We ran binary-encounter-Bethe (BEB) theory on G0W0 levels//ωB97X-D3(BJ) on gaseous Te(NH2)(NEt2) (name: amido(diethylamido)tellurium) (remark: not checked against measurements) and found that its Maxwellian electron-impact ionization rate coefficient at Te = 2 eV is 1.2e-15 m³/s, its Maxwellian electron-impact ionization rate coefficient at Te = 3 eV is 7.4e-15 m³/s, its Maxwellian electron-impact ionization rate coefficient at Te = 5 eV is 3.9e-14 m³/s and its Maxwellian electron-impact ionization rate coefficient at Te = 10 eV is 1.8e-13 m³/s. We ran binary-encounter-Bethe (BEB) theory on G0W0 levels//ωB97X-D3(BJ) on gaseous NCl2 (name: nitrogen dichloride) (remark: not checked against measurements) and found that its Maxwellian electron-impact ionization rate coefficient at Te = 2 eV is 1.3e-16 m³/s, its Maxwellian electron-impact ionization rate coefficient at Te = 3 eV is 1.3e-15 m³/s, its Maxwellian electron-impact ionization rate coefficient at Te = 5 eV is 9.8e-15 m³/s and its Maxwellian electron-impact ionization rate coefficient at Te = 10 eV is 5.5e-14 m³/s. We ran binary-encounter-Bethe (BEB) theory on G0W0 levels//ωB97X-D3(BJ) on gaseous TiCl(NH2)2 (name: diamidochlorotitanium) (remark: not checked against measurements) and found that its Maxwellian electron-impact ionization rate coefficient at Te = 2 eV is 4.7e-16 m³/s, its Maxwellian electron-impact ionization rate coefficient at Te = 3 eV is 3.4e-15 m³/s, its Maxwellian electron-impact ionization rate coefficient at Te = 5 eV is 2.1e-14 m³/s and its Maxwellian electron-impact ionization rate coefficient at Te = 10 eV is 9.9e-14 m³/s. When gaseous ZrO (name: zirconium monoxide) is calculated with binary-encounter-Bethe (BEB) theory on G0W0 levels//ωB97X-D3(BJ) (remark: not checked against measurements; a ground state's spin is unsure; spin-contaminated), the Maxwellian electron-impact ionization rate coefficient at Te = 2 eV is 1.4e-15 m³/s, the Maxwellian electron-impact ionization rate coefficient at Te = 3 eV is 6.3e-15 m³/s, the Maxwellian electron-impact ionization rate coefficient at Te = 5 eV is 2.4e-14 m³/s and the Maxwellian electron-impact ionization rate coefficient at Te = 10 eV is 8.1e-14 m³/s. We ran binary-encounter-Bethe (BEB) theory on G0W0 levels//ωB97X-D3(BJ) on gaseous SiMe3(nPr) (name: trimethyl(propyl)silane) (remark: not checked against measurements) and found that its Maxwellian electron-impact ionization rate coefficient at Te = 2 eV is 4.1e-16 m³/s, its Maxwellian electron-impact ionization rate coefficient at Te = 3 eV is 3.9e-15 m³/s, its Maxwellian electron-impact ionization rate coefficient at Te = 5 eV is 2.8e-14 m³/s and its Maxwellian electron-impact ionization rate coefficient at Te = 10 eV is 1.5e-13 m³/s. We ran binary-encounter-Bethe (BEB) theory on G0W0 levels//ωB97X-D3(BJ) on gaseous SiPh(OMe) (name: methoxo(phenyl)silicon) (remark: not checked against measurements) and found that its Maxwellian electron-impact ionization rate coefficient at Te = 2 eV is 9.3e-16 m³/s, its Maxwellian electron-impact ionization rate coefficient at Te = 3 eV is 6.3e-15 m³/s, its Maxwellian electron-impact ionization rate coefficient at Te = 5 eV is 3.5e-14 m³/s and its Maxwellian electron-impact ionization rate coefficient at Te = 10 eV is 1.7e-13 m³/s. We ran binary-encounter-Bethe (BEB) theory on G0W0 levels//ωB97X-D3(BJ) on gaseous SnCl2(C2H4) (name: dichloro(ethylene)tin) (remark: not checked against measurements) and found that its Maxwellian electron-impact ionization rate coefficient at Te = 2 eV is 5.3e-16 m³/s, its Maxwellian electron-impact ionization rate coefficient at Te = 3 eV is 4.3e-15 m³/s, its Maxwellian electron-impact ionization rate coefficient at Te = 5 eV is 2.7e-14 m³/s and its Maxwellian electron-impact ionization rate coefficient at Te = 10 eV is 1.3e-13 m³/s. When gaseous Pt(OH)2 (name: dihydroxoplatinum) is calculated with binary-encounter-Bethe (BEB) theory on G0W0 levels//ωB97X-D3(BJ) (remark: not checked against measurements; a ground state's spin is unsure), the Maxwellian electron-impact ionization rate coefficient at Te = 2 eV is 2.9e-16 m³/s, the Maxwellian electron-impact ionization rate coefficient at Te = 3 eV is 2.4e-15 m³/s, the Maxwellian electron-impact ionization rate coefficient at Te = 5 eV is 1.5e-14 m³/s and the Maxwellian electron-impact ionization rate coefficient at Te = 10 eV is 7.5e-14 m³/s. We ran binary-encounter-Bethe (BEB) theory on Hartree-Fock orbitals with an ωB97M-V threshold on gaseous Cu(acac)(NH3) (name: (acetylacetonato)(ammine)copper) (remark: not checked against measurements; its ionization threshold is unsure) and found that its Maxwellian electron-impact ionization rate coefficient at Te = 2 eV is 7.3e-16 m³/s and its Maxwellian electron-impact ionization rate coefficient at Te = 3 eV is 4.4e-15 m³/s. When gaseous Si2H3 (name: disilenyl radical) is calculated with binary-encounter-Bethe (BEB) theory on G0W0 levels//ωB97X-D3(BJ) (remark: not checked against measurements), the Maxwellian electron-impact ionization rate coefficient at Te = 2 eV is 7.2e-16 m³/s, the Maxwellian electron-impact ionization rate coefficient at Te = 3 eV is 4.5e-15 m³/s, the Maxwellian electron-impact ionization rate coefficient at Te = 5 eV is 2.2e-14 m³/s and the Maxwellian electron-impact ionization rate coefficient at Te = 10 eV is 9.1e-14 m³/s. When gaseous NbFCl3 (name: trichlorofluoroniobium) is calculated with binary-encounter-Bethe (BEB) theory on G0W0 levels//ωB97X-D3(BJ) (remark: not checked against measurements), the Maxwellian electron-impact ionization rate coefficient at Te = 2 eV is 3.1e-16 m³/s, the Maxwellian electron-impact ionization rate coefficient at Te = 3 eV is 2.7e-15 m³/s, the Maxwellian electron-impact ionization rate coefficient at Te = 5 eV is 1.9e-14 m³/s and the Maxwellian electron-impact ionization rate coefficient at Te = 10 eV is 1e-13 m³/s. We ran binary-encounter-Bethe (BEB) theory on G0W0 levels//ωB97X-D3(BJ) on gaseous Hf(OiPr)2 (name: diisopropoxohafnium) (remark: not checked against measurements) and found that its Maxwellian electron-impact ionization rate coefficient at Te = 2 eV is 2.4e-15 m³/s, its Maxwellian electron-impact ionization rate coefficient at Te = 3 eV is 1.1e-14 m³/s, its Maxwellian electron-impact ionization rate coefficient at Te = 5 eV is 5e-14 m³/s and its Maxwellian electron-impact ionization rate coefficient at Te = 10 eV is 2.1e-13 m³/s. We ran binary-encounter-Bethe (BEB) theory on Hartree-Fock orbitals with an ωB97M-V threshold on gaseous NiMe2(cod) (name: (1,5-cyclooctadiene)dimethylnickel) (remark: not checked against measurements; its ionization threshold is unsure) and found that its Maxwellian electron-impact ionization rate coefficient at Te = 2 eV is 9.4e-16 m³/s, its Maxwellian electron-impact ionization rate coefficient at Te = 3 eV is 6e-15 m³/s, its Maxwellian electron-impact ionization rate coefficient at Te = 5 eV is 3.5e-14 m³/s and its Maxwellian electron-impact ionization rate coefficient at Te = 10 eV is 1.8e-13 m³/s. When gaseous SO2 (name: sulfur dioxide) is calculated with binary-encounter-Bethe (BEB) theory on G0W0 levels//ωB97X-D3(BJ) (remark: not checked against measurements), the Maxwellian electron-impact ionization rate coefficient at Te = 2 eV is 3.7e-17 m³/s, the Maxwellian electron-impact ionization rate coefficient at Te = 3 eV is 4.7e-16 m³/s, the Maxwellian electron-impact ionization rate coefficient at Te = 5 eV is 4.3e-15 m³/s and the Maxwellian electron-impact ionization rate coefficient at Te = 10 eV is 2.9e-14 m³/s.